Relaxed structures from a DFT study of interstitial Na at the Si core of the Frank partial of vacancy type in SiC (P63mc)

They can include metastable forms and reference structures, such as a clean host or a free molecule. Learned potentials proposed many of the starting structures, and made any amorphous part.

The defect in the perfect supercell (C384NaSi384), relaxed in r2SCAN:
769
Lattice="15.992 -20.1532 0 15.992 20.1532 0 0 0 12.3107" pbc="T T T"
C 15.984 -18.243 -0.001
Si 17.769 -17.623 0
C 17.768 -15.735 0.002
Si 15.989 -15.109 0.001
C 10.661 -13.227 0
C 15.992 -13.224 0
C 21.324 -13.223 0
Si 14.214 -12.593 0
Si 19.547 -12.592 0
C 8.886 -10.703 -0.001
C 14.216 -10.7 -0.001
Si 10.663 -10.079 -0.001
Si 15.993 -10.075 -0.001
Si 21.323 -10.076 -0.001
C 10.664 -8.19 0
C 15.993 -8.188 0
C 21.322 -8.188 0
Si 7.118 -7.571 0.001
Si 12.441 -7.558 0
Si 17.769 -7.557 0
Si 23.098 -7.558 0
C 7.127 -5.679 0.003
C 12.443 -5.664 0.002
C 17.769 -5.663 0.001
C 23.097 -5.664 0.001
Si 5.359 -5.079 0.002
Si 10.668 -5.041 0.002
Si 15.993 -5.039 0.001
Si 21.32 -5.039 0.001
Si 26.648 -5.041 0.001
C 5.427 -3.192 0.001
C 10.672 -3.153 0.001
C 15.994 -3.151 0.001
C 21.321 -3.151 0
C 26.648 -3.151 -0.001
Si 3.727 -2.601 0
Si 8.901 -2.52 0.001
Si 14.22 -2.52 0.001
Si 19.545 -2.52 0
Si 24.87 -2.52 -0.001
C 14.219 -0.625 -0.001
Si 10.672 0 -0.001
Si 15.995 -0.001 -0.001
C 5.344 1.901 0
C 10.666 1.888 0
C 15.994 1.887 0
C 21.322 1.888 -0.001
C 26.651 1.888 -0.001
Si 7.121 2.528 0.001
Si 12.443 2.519 0.001
Si 17.77 2.518 0
Si 23.097 2.519 -0.001
Si 28.424 2.522 -0.001
C 7.112 4.419 0.002
C 12.439 4.413 0.002
C 17.769 4.413 0.001
C 23.098 4.413 0.001
C 28.428 4.415 0.001
Si 5.335 5.045 0.002
Si 10.664 5.038 0.002
Si 15.992 5.036 0.001
Si 21.321 5.036 0.001
Si 26.65 5.039 0.001
C 10.662 6.926 0
C 15.992 6.925 0
C 21.323 6.925 0
Si 8.886 7.558 0
Si 14.216 7.554 0
Si 19.546 7.554 0
Si 24.876 7.556 0
Si 10.661 10.074 -0.001
Si 15.992 10.07 -0.001
Si 21.325 10.071 -0.001
C 10.66 11.963 0
C 15.991 11.961 0
C 21.327 11.962 0
Si 12.435 12.592 0
Si 17.769 12.589 0
C 12.434 14.489 0.002
C 17.767 14.488 0.002
Si 15.986 15.101 0.002
C 15.983 17 -0.001
Si 15.093 -17.62 1.547
C 15.1 -15.732 1.542
Si 13.322 -15.11 1.541
Si 18.658 -15.109 1.541
C 13.326 -13.224 1.539
C 18.658 -13.224 1.539
Si 11.549 -12.595 1.539
Si 16.88 -12.592 1.539
C 11.551 -10.701 1.538
C 16.882 -10.7 1.538
C 22.212 -10.7 1.538
Si 7.999 -10.082 1.539
Si 13.328 -10.076 1.538
Si 18.658 -10.075 1.538
C 8.001 -8.194 1.541
C 13.328 -8.189 1.539
C 18.657 -8.188 1.539
C 23.987 -8.189 1.538
Si 9.778 -7.561 1.54
Si 15.105 -7.557 1.539
Si 20.434 -7.557 1.539
Si 25.762 -7.559 1.539
C 9.781 -5.666 1.542
C 15.106 -5.663 1.54
C 20.433 -5.663 1.54
C 25.761 -5.664 1.54
Si 8.008 -5.046 1.544
Si 13.331 -5.04 1.541
Si 18.657 -5.039 1.54
Si 23.984 -5.04 1.54
C 2.67 -3.153 1.544
C 8.02 -3.155 1.546
C 13.332 -3.151 1.54
C 18.657 -3.151 1.539
C 23.984 -3.151 1.538
C 29.311 -3.151 1.542
Si 11.559 -2.52 1.541
Si 16.882 -2.52 1.539
Si 22.207 -2.52 1.538
Si 27.53 -2.52 1.539
C 6.238 -0.626 1.54
C 11.556 -0.626 1.538
C 16.882 -0.625 1.538
C 22.209 -0.625 1.537
C 27.532 -0.625 1.538
Si 8.015 0.002 1.54
Si 13.333 -0.001 1.538
Si 18.658 -0.001 1.538
Si 23.984 -0.001 1.537
Si 29.301 0.003 1.544
C 2.67 1.911 1.544
C 8.003 1.89 1.54
C 13.33 1.887 1.539
C 18.658 1.887 1.538
C 23.986 1.888 1.538
C 29.314 1.89 1.54
Si 4.457 2.533 1.541
Si 9.78 2.52 1.54
Si 15.106 2.518 1.539
Si 20.433 2.518 1.538
Si 25.761 2.52 1.538
C 4.444 4.421 1.541
C 9.775 4.414 1.541
C 15.104 4.412 1.54
C 20.433 4.413 1.54
C 25.763 4.414 1.54
Si 8 5.041 1.541
Si 13.328 5.036 1.54
Si 18.657 5.036 1.54
Si 23.986 5.037 1.54
C 7.997 6.928 1.54
C 13.327 6.925 1.539
C 18.657 6.925 1.539
C 23.988 6.925 1.539
Si 6.221 7.56 1.539
Si 11.55 7.555 1.539
Si 16.881 7.554 1.539
Si 22.211 7.555 1.539
C 16.881 9.449 1.537
C 22.213 9.45 1.538
C 11.55 9.45 1.538
Si 7.996 10.076 1.538
Si 13.326 10.071 1.538
Si 18.659 10.071 1.538
C 13.324 11.961 1.538
C 18.658 11.962 1.539
Si 15.099 12.586 1.539
Si 20.437 12.587 1.541
C 15.097 14.484 1.544
C 20.439 14.486 1.541
Si 13.318 15.109 1.542
Si 18.658 15.102 1.543
Si 6.259 -2.52 1.558
C 0.858 -0.61 1.589
Si 2.703 0.051 1.595
Si 16.795 17.551 1.679
C 15.986 -18.252 3.084
Si 17.764 -17.619 3.087
C 17.766 -15.732 3.081
Si 15.989 -15.107 3.081
C 10.661 -13.227 3.078
C 15.991 -13.223 3.078
C 21.324 -13.225 3.078
Si 14.214 -12.593 3.078
Si 19.547 -12.593 3.078
C 8.887 -10.703 3.078
C 14.216 -10.7 3.077
C 19.547 -10.7 3.076
Si 10.663 -10.078 3.077
Si 15.993 -10.075 3.077
Si 21.323 -10.076 3.077
C 10.664 -8.19 3.079
C 15.993 -8.188 3.078
C 21.322 -8.189 3.077
Si 7.111 -7.562 3.079
Si 12.441 -7.558 3.079
Si 17.77 -7.557 3.078
Si 23.098 -7.558 3.077
C 7.111 -5.665 3.08
C 12.442 -5.664 3.08
C 17.769 -5.663 3.079
C 23.096 -5.664 3.078
Si 5.337 -5.043 3.082
Si 10.668 -5.041 3.081
Si 15.994 -5.039 3.079
Si 21.32 -5.039 3.078
Si 26.646 -5.041 3.079
C 5.339 -3.151 3.079
C 10.672 -3.152 3.081
C 15.995 -3.151 3.078
C 21.32 -3.151 3.077
C 26.645 -3.152 3.078
Si 3.564 -2.52 3.086
Si 8.902 -2.52 3.084
Si 14.22 -2.52 3.079
Si 19.544 -2.52 3.077
Si 24.868 -2.52 3.077
C 3.571 -0.622 3.095
C 8.896 -0.625 3.079
C 14.219 -0.625 3.077
C 19.546 -0.625 3.076
C 24.871 -0.625 3.076
C 30.196 -0.626 3.082
Si 5.351 0.003 3.082
Si 10.672 0 3.078
Si 15.995 -0.001 3.077
Si 21.321 -0.001 3.076
Si 26.644 0 3.077
Si 31.963 0.019 3.104
C 5.337 1.89 3.078
C 10.666 1.888 3.079
C 15.994 1.887 3.078
C 21.322 1.887 3.077
C 26.649 1.888 3.077
Si 7.116 2.522 3.079
Si 12.443 2.519 3.079
Si 17.77 2.518 3.078
Si 23.097 2.519 3.077
Si 28.423 2.523 3.079
C 7.109 4.415 3.079
C 12.439 4.413 3.079
C 17.769 4.412 3.079
C 23.098 4.413 3.079
C 28.427 4.416 3.079
Si 5.334 5.043 3.081
Si 10.664 5.037 3.079
Si 15.992 5.035 3.079
Si 21.321 5.036 3.079
Si 26.65 5.039 3.079
C 10.662 6.925 3.078
C 15.992 6.924 3.078
C 21.323 6.925 3.078
Si 8.886 7.558 3.078
Si 14.215 7.554 3.078
Si 19.546 7.554 3.078
Si 24.876 7.556 3.078
C 14.215 9.449 3.076
C 19.547 9.45 3.076
C 8.884 9.451 3.076
Si 10.661 10.073 3.077
Si 15.992 10.069 3.077
Si 21.325 10.072 3.077
C 10.659 11.962 3.077
C 15.99 11.96 3.079
C 21.325 11.962 3.079
Si 12.434 12.59 3.078
Si 17.768 12.586 3.079
C 12.432 14.486 3.08
C 17.763 14.485 3.083
Si 15.976 15.073 3.098
Si 14.177 17.633 3.095
C 15.942 16.96 3.151
Si 15.095 -17.623 4.621
C 15.099 -15.733 4.62
Si 13.322 -15.11 4.618
Si 18.658 -15.109 4.62
C 13.325 -13.224 4.617
C 18.658 -13.224 4.617
Si 11.549 -12.595 4.617
Si 16.881 -12.591 4.617
C 11.551 -10.701 4.616
C 16.882 -10.699 4.615
C 22.211 -10.701 4.615
Si 7.998 -10.079 4.616
Si 13.328 -10.076 4.616
Si 18.658 -10.075 4.615
C 7.998 -8.19 4.617
C 13.329 -8.189 4.617
C 18.658 -8.188 4.616
C 23.986 -8.19 4.616
Si 9.776 -7.559 4.617
Si 15.105 -7.557 4.617
Si 20.434 -7.557 4.616
Si 25.761 -7.56 4.616
C 9.776 -5.664 4.619
C 15.106 -5.663 4.618
C 20.433 -5.663 4.617
C 25.759 -5.666 4.617
Si 8.001 -5.041 4.62
Si 13.331 -5.039 4.619
Si 18.657 -5.039 4.617
Si 23.982 -5.04 4.617
C 2.662 -3.151 4.619
C 8.003 -3.151 4.619
C 13.333 -3.151 4.618
C 18.658 -3.151 4.617
C 23.981 -3.152 4.615
C 29.297 -3.157 4.625
Si 6.229 -2.52 4.621
Si 11.559 -2.52 4.619
Si 16.882 -2.52 4.617
Si 22.206 -2.52 4.616
Si 27.523 -2.521 4.62
C 0.886 -0.626 4.62
C 6.23 -0.625 4.617
C 11.557 -0.625 4.616
C 16.882 -0.625 4.615
C 22.208 -0.625 4.615
C 27.533 -0.626 4.616
Si 2.666 0.004 4.625
Si 8.008 0 4.617
Si 13.333 -0.001 4.616
Si 18.658 -0.001 4.615
Si 23.982 -0.001 4.615
Si 29.305 0.003 4.619
C 2.665 1.891 4.617
C 8.001 1.888 4.617
C 13.33 1.887 4.617
C 18.658 1.887 4.616
C 23.985 1.888 4.616
C 29.313 1.89 4.617
Si 4.445 2.523 4.618
Si 9.778 2.519 4.617
Si 15.106 2.518 4.617
Si 20.433 2.518 4.616
Si 25.759 2.52 4.616
C 4.441 4.415 4.618
C 9.774 4.413 4.618
C 15.104 4.412 4.618
C 20.434 4.413 4.618
C 25.762 4.414 4.618
Si 7.998 5.039 4.619
Si 13.328 5.036 4.618
Si 18.657 5.035 4.618
Si 23.985 5.037 4.617
C 7.997 6.926 4.617
C 13.327 6.924 4.617
C 18.658 6.924 4.617
C 23.987 6.926 4.617
Si 6.22 7.559 4.617
Si 11.55 7.554 4.617
Si 16.881 7.553 4.616
Si 22.211 7.555 4.617
C 11.549 9.448 4.615
C 16.882 9.448 4.615
C 22.213 9.451 4.616
Si 7.996 10.075 4.615
Si 13.325 10.069 4.615
Si 18.659 10.07 4.615
C 13.321 11.957 4.616
C 18.658 11.961 4.617
Si 15.096 12.579 4.621
Si 20.435 12.592 4.617
C 15.089 14.471 4.629
C 20.433 14.49 4.619
Si 13.313 15.105 4.621
Si 18.655 15.109 4.621
Si 16.876 17.632 4.643
C 15.988 -18.261 6.154
Si 17.766 -17.627 6.155
C 17.766 -15.736 6.157
Si 15.99 -15.108 6.157
C 10.66 -13.226 6.155
C 15.992 -13.223 6.155
C 21.323 -13.226 6.156
Si 14.214 -12.592 6.155
Si 19.547 -12.592 6.155
C 8.886 -10.702 6.154
C 14.216 -10.7 6.154
C 19.547 -10.7 6.154
Si 10.663 -10.078 6.154
Si 15.993 -10.075 6.154
Si 21.323 -10.076 6.154
C 10.664 -8.189 6.156
C 15.993 -8.188 6.155
C 21.322 -8.189 6.155
Si 7.11 -7.56 6.156
Si 12.441 -7.558 6.156
Si 17.77 -7.557 6.155
Si 23.098 -7.558 6.155
C 7.108 -5.664 6.158
C 12.441 -5.663 6.157
C 17.77 -5.663 6.157
C 23.096 -5.664 6.156
Si 5.333 -5.041 6.158
Si 10.666 -5.04 6.157
Si 15.994 -5.039 6.157
Si 21.32 -5.039 6.156
Si 26.642 -5.043 6.156
C 5.333 -3.151 6.157
C 10.668 -3.151 6.157
C 15.995 -3.151 6.156
C 21.32 -3.151 6.155
C 26.638 -3.153 6.154
Si 3.559 -2.519 6.155
Si 8.894 -2.52 6.156
Si 14.221 -2.52 6.156
Si 19.544 -2.52 6.155
Si 24.864 -2.52 6.155
C 3.559 -0.625 6.152
C 8.894 -0.625 6.154
C 14.22 -0.625 6.154
C 19.545 -0.625 6.154
C 24.87 -0.625 6.153
C 30.201 -0.625 6.152
Si 5.339 0.001 6.153
Si 10.671 -0.001 6.154
Si 15.995 -0.001 6.154
Si 21.32 -0.001 6.154
Si 26.642 0.001 6.153
Si 31.976 0.004 6.152
C 5.333 1.888 6.155
C 10.666 1.887 6.156
C 15.994 1.887 6.155
C 21.321 1.887 6.155
C 26.648 1.889 6.154
Si 7.112 2.52 6.156
Si 12.442 2.518 6.156
Si 17.77 2.518 6.155
Si 23.096 2.519 6.155
Si 28.422 2.523 6.154
C 7.108 4.414 6.157
C 12.439 4.413 6.157
C 17.769 4.412 6.157
C 23.098 4.413 6.156
C 28.426 4.416 6.156
Si 5.332 5.04 6.157
Si 10.663 5.037 6.157
Si 15.993 5.035 6.157
Si 21.321 5.036 6.156
Si 26.649 5.039 6.156
C 10.661 6.924 6.156
C 15.992 6.924 6.156
C 21.323 6.925 6.156
Si 8.885 7.557 6.155
Si 14.215 7.553 6.155
Si 19.546 7.554 6.155
Si 24.876 7.557 6.155
C 14.215 9.447 6.154
C 19.547 9.45 6.154
C 8.884 9.45 6.154
Si 10.66 10.072 6.154
Si 15.993 10.066 6.154
Si 21.324 10.073 6.154
C 10.657 11.961 6.155
C 15.992 11.954 6.155
C 21.324 11.964 6.156
Si 12.431 12.588 6.155
Si 17.767 12.588 6.156
C 12.426 14.483 6.157
C 17.764 14.486 6.158
Si 15.984 15.101 6.157
C 15.979 16.994 6.154
Si 14.2 17.633 6.154
Si 15.095 -17.623 7.688
C 15.099 -15.732 7.694
Si 13.322 -15.11 7.695
Si 18.657 -15.109 7.694
C 13.325 -13.224 7.694
C 18.658 -13.224 7.694
Si 11.548 -12.594 7.694
Si 16.881 -12.591 7.694
C 11.551 -10.701 7.693
C 16.882 -10.699 7.693
C 22.211 -10.701 7.693
Si 7.998 -10.079 7.693
Si 13.328 -10.076 7.693
Si 18.658 -10.075 7.693
C 7.998 -8.19 7.694
C 13.329 -8.189 7.694
C 18.658 -8.188 7.694
C 23.986 -8.19 7.694
Si 9.776 -7.559 7.695
Si 15.105 -7.557 7.694
Si 20.434 -7.557 7.694
Si 25.761 -7.56 7.694
C 9.776 -5.664 7.696
C 15.106 -5.663 7.695
C 20.433 -5.663 7.695
C 25.759 -5.665 7.696
Si 8.001 -5.041 7.696
Si 13.33 -5.039 7.695
Si 18.657 -5.039 7.695
Si 23.982 -5.04 7.695
C 2.661 -3.151 7.692
C 8.003 -3.151 7.695
C 13.333 -3.151 7.694
C 18.658 -3.151 7.695
C 23.981 -3.152 7.694
C 29.297 -3.157 7.684
Si 6.229 -2.52 7.692
Si 11.559 -2.52 7.693
Si 16.882 -2.52 7.695
Si 22.206 -2.52 7.694
Si 27.523 -2.521 7.689
C 0.886 -0.626 7.682
C 6.231 -0.625 7.688
C 11.557 -0.625 7.692
C 16.882 -0.625 7.693
C 22.208 -0.625 7.693
C 27.533 -0.626 7.689
Si 2.666 0.004 7.68
Si 8.008 0 7.691
Si 13.333 -0.001 7.693
Si 18.658 -0.001 7.693
Si 23.982 -0.001 7.692
Si 29.304 0.003 7.686
C 2.664 1.891 7.692
C 8.001 1.888 7.694
C 13.33 1.887 7.694
C 18.658 1.887 7.694
C 23.985 1.888 7.693
C 29.313 1.891 7.691
Si 4.445 2.522 7.693
Si 9.778 2.519 7.694
Si 15.106 2.518 7.694
Si 20.433 2.518 7.694
Si 25.759 2.52 7.693
C 4.441 4.415 7.696
C 9.774 4.413 7.696
C 15.104 4.412 7.696
C 20.433 4.413 7.695
C 25.762 4.414 7.695
Si 7.998 5.039 7.695
Si 13.328 5.036 7.695
Si 18.657 5.035 7.695
Si 23.985 5.037 7.695
C 7.997 6.926 7.694
C 13.327 6.924 7.695
C 18.658 6.924 7.695
C 23.987 6.926 7.694
Si 6.22 7.559 7.694
Si 11.55 7.554 7.694
Si 16.881 7.553 7.695
Si 22.211 7.555 7.694
C 11.549 9.448 7.693
C 16.882 9.448 7.693
C 22.213 9.451 7.692
Si 7.996 10.075 7.693
Si 13.325 10.068 7.693
Si 18.659 10.07 7.693
C 13.321 11.957 7.693
C 18.658 11.961 7.694
Si 15.096 12.579 7.69
Si 20.435 12.592 7.695
C 15.088 14.47 7.686
C 20.433 14.49 7.698
Si 13.313 15.105 7.692
Si 18.655 15.109 7.694
Si 16.876 17.631 7.666
C 15.985 -18.252 9.224
Si 17.764 -17.619 9.223
C 17.766 -15.732 9.233
Si 15.988 -15.107 9.232
C 10.661 -13.227 9.233
C 15.991 -13.222 9.233
C 21.323 -13.225 9.233
Si 14.214 -12.592 9.233
Si 19.547 -12.592 9.233
C 8.886 -10.703 9.231
C 14.216 -10.7 9.232
C 19.547 -10.7 9.232
Si 10.663 -10.078 9.232
Si 15.993 -10.075 9.232
Si 21.323 -10.076 9.232
C 10.664 -8.19 9.232
C 15.993 -8.188 9.233
C 21.322 -8.188 9.233
Si 7.111 -7.562 9.233
Si 12.441 -7.558 9.233
Si 17.77 -7.557 9.233
Si 23.098 -7.558 9.233
C 7.111 -5.665 9.236
C 12.442 -5.664 9.234
C 17.769 -5.663 9.234
C 23.096 -5.664 9.235
Si 5.337 -5.043 9.234
Si 10.668 -5.041 9.233
Si 15.994 -5.039 9.234
Si 21.32 -5.039 9.234
Si 26.646 -5.041 9.234
C 5.339 -3.151 9.234
C 10.672 -3.152 9.232
C 15.995 -3.151 9.234
C 21.32 -3.151 9.233
C 26.645 -3.152 9.232
Si 3.563 -2.52 9.223
Si 8.902 -2.52 9.229
Si 14.22 -2.52 9.233
Si 19.544 -2.52 9.233
Si 24.868 -2.52 9.232
C 3.571 -0.622 9.208
C 8.896 -0.626 9.229
C 14.219 -0.625 9.232
C 19.545 -0.625 9.232
C 24.871 -0.625 9.23
C 30.195 -0.626 9.222
Si 5.351 0.003 9.224
Si 10.672 0 9.231
Si 15.995 -0.001 9.232
Si 21.32 -0.001 9.232
Si 26.644 0 9.228
Si 31.963 0.02 9.2
C 5.336 1.89 9.232
C 10.666 1.888 9.233
C 15.994 1.887 9.233
C 21.321 1.887 9.233
C 26.649 1.888 9.231
Si 7.115 2.522 9.232
Si 12.443 2.519 9.233
Si 17.77 2.518 9.233
Si 23.097 2.519 9.233
Si 28.423 2.523 9.23
C 7.109 4.415 9.235
C 12.439 4.413 9.235
C 17.769 4.412 9.234
C 23.098 4.413 9.234
C 28.427 4.416 9.234
Si 5.333 5.043 9.233
Si 10.663 5.037 9.234
Si 15.992 5.035 9.234
Si 21.321 5.036 9.234
Si 26.65 5.039 9.234
C 10.662 6.925 9.233
C 15.992 6.924 9.234
C 21.323 6.925 9.233
Si 8.886 7.558 9.233
Si 14.215 7.554 9.233
Si 19.546 7.554 9.233
Si 24.876 7.556 9.232
C 14.215 9.448 9.232
C 19.547 9.45 9.232
C 8.884 9.451 9.232
Si 10.661 10.073 9.232
Si 15.992 10.069 9.232
Si 21.325 10.072 9.231
C 10.659 11.962 9.233
C 15.99 11.96 9.232
C 21.325 11.962 9.232
Si 12.434 12.59 9.232
Si 17.768 12.586 9.232
C 12.432 14.486 9.234
C 17.763 14.485 9.232
Si 15.975 15.072 9.215
C 15.94 16.959 9.157
Si 14.176 17.632 9.214
Si 16.792 17.552 10.627
C 0.857 -0.61 10.713
Si 2.703 0.051 10.709
Si 15.093 -17.62 10.762
C 15.1 -15.732 10.772
Si 13.322 -15.11 10.772
Si 18.658 -15.109 10.772
C 13.326 -13.224 10.772
C 18.658 -13.224 10.772
Si 11.548 -12.595 10.772
Si 16.88 -12.592 10.771
C 11.551 -10.701 10.77
C 16.882 -10.7 10.771
C 22.212 -10.7 10.77
Si 7.999 -10.082 10.77
Si 13.328 -10.076 10.771
Si 18.658 -10.075 10.771
C 8.001 -8.194 10.77
C 13.329 -8.189 10.772
C 18.657 -8.188 10.772
C 23.987 -8.189 10.771
Si 9.778 -7.561 10.772
Si 15.105 -7.557 10.772
Si 20.434 -7.557 10.772
Si 25.762 -7.559 10.772
C 9.781 -5.666 10.773
C 15.106 -5.663 10.773
C 20.433 -5.663 10.773
C 25.761 -5.664 10.774
Si 8.008 -5.046 10.771
Si 13.331 -5.04 10.773
Si 18.657 -5.039 10.773
Si 23.984 -5.04 10.773
C 2.669 -3.154 10.767
C 8.02 -3.155 10.768
C 13.332 -3.151 10.773
C 18.657 -3.151 10.772
C 23.984 -3.151 10.772
C 29.311 -3.152 10.767
Si 6.259 -2.521 10.754
Si 11.558 -2.52 10.772
Si 16.882 -2.52 10.772
Si 22.207 -2.52 10.772
Si 27.529 -2.521 10.769
C 6.238 -0.626 10.765
C 11.556 -0.626 10.77
C 16.882 -0.625 10.771
C 22.209 -0.625 10.77
C 27.532 -0.625 10.767
Si 8.014 0.002 10.768
Si 13.333 -0.001 10.771
Si 18.658 -0.001 10.771
Si 23.983 -0.001 10.77
Si 29.301 0.003 10.761
C 2.67 1.911 10.765
C 8.003 1.889 10.771
C 13.33 1.887 10.772
C 18.658 1.887 10.772
C 23.986 1.888 10.771
C 29.314 1.89 10.768
Si 4.456 2.533 10.771
Si 9.78 2.52 10.772
Si 15.106 2.518 10.772
Si 20.433 2.518 10.772
Si 25.761 2.52 10.771
C 4.444 4.421 10.774
C 9.775 4.414 10.773
C 15.104 4.413 10.773
C 20.433 4.413 10.773
C 25.763 4.414 10.773
Si 8 5.041 10.773
Si 13.328 5.036 10.773
Si 18.657 5.036 10.773
Si 23.986 5.037 10.773
C 7.997 6.928 10.772
C 13.327 6.925 10.772
C 18.657 6.925 10.772
C 23.988 6.925 10.772
Si 6.221 7.56 10.771
Si 11.55 7.555 10.772
Si 16.881 7.554 10.772
Si 22.211 7.555 10.772
C 16.882 9.449 10.771
C 22.213 9.45 10.77
C 11.55 9.45 10.77
Si 7.996 10.076 10.771
Si 13.326 10.071 10.771
Si 18.659 10.07 10.771
C 13.324 11.961 10.771
C 18.658 11.962 10.772
Si 15.099 12.586 10.772
Si 20.437 12.587 10.771
C 15.097 14.485 10.771
C 20.439 14.486 10.775
Si 13.318 15.109 10.771
Si 18.658 15.101 10.771
C 19.547 -10.7 12.309
Na 1.781 -1.597 12.306
C 3.622 -0.61 12.306
C 8.895 -0.625 12.309
C 19.546 -0.625 12.309
C 24.873 -0.625 12.309
C 30.18 -0.622 12.307
Si 5.375 0.019 12.308
Si 21.321 -0.001 12.309
Si 26.646 0 12.308
Si 31.914 0.05 12.307
C 14.216 9.45 12.309
C 19.547 9.45 12.309
C 8.885 9.452 12.309
Si 14.199 17.633 12.309
